Compound  Case  Functional  Remark  Specific resistance added to the clean boundary's [fΩ m²]  Specific resistance [fΩ m²]  Mean electron reflection probability [%]  Landauer conductance per area [×10¹⁵ S/m²]
P at the Σ3 symmetric tilt GB (coherent twin, plane (112), axis [1-10]) in bcc W  substituting for W, 2.71 solute atoms per nm²  LAK + Landauer transport  the same calculation in r2SCAN missed its lab check on pure metals' clean boundaries; may not be converged  0.48  1.58  53.6  0.3392